{"compound": "CoCrS2I2", "system": "sheet", "method": "optB88-vdW", "net spin moment [μB/atom]": 0.5}
{"compound": "Al5CoNi2Ru", "space_group": "Pmm2", "system": "at a pressure of 16 GPa", "method": "DFT-PBEsol", "remark": "doubtful", "net spin moment [μB/atom]": 0.1}
{"compound": "FeMn2Ni", "space_group": "P2/m", "method": "DFT-PBEsol", "remark": "doubtful", "net spin moment [μB/atom]": 0.3}
{"compound": "Heusler VNi2Sn", "space_group": "Fm-3m", "method": "WC", "net spin moment [μB/atom]": 0.2}